First-principles data

compound & system & method & remark & A_iso(⁷⁵As) [MHz] & b(⁷⁵As) (anisotropic hf term, A∥ = a + 2b) [MHz] \\
\hline
ZB GaAs & complex of oxygen on the arsenic site and arsenic on the gallium site, charge 0, spin 1/2, about C3v symmetry, nucleus: As with 4 Ga at 2.45 to 2.48 Å, 8.31 Å from the atom with the most spin, mean of 6 alike & PBEsol on HSE06 geometries & this charge is never the stable one; the cell is far too small for this state; the isotropic part lacks core polarization; in a test radical the isotropic part was over 25% off the all-electron value & 59.0 & 2.30 \\